DFT results

According to vdW-DF3-opt2, MgSrO₂ in P3₁21, No. 152 (remark: doubtful) has an orientationally averaged effective hole mass (harmonic average) of 3.285 m₀.
At the r²SCAN level, ZrSi₂C₃ in Pmm2, No. 25 shows an orientationally averaged effective hole mass (harmonic average) of 0.888 m₀.
According to vdW-DF-cx+U, AlGaNb2O8 in Cm (remark: doubtful) has an orientationally averaged effective hole mass (harmonic average) of 2.602 m₀.
At the PBEsol level, ZnAg₂SiS₃Se in Cm, No. 8 (remark: doubtful) shows an orientationally averaged effective hole mass (harmonic average) of 0.808 m₀.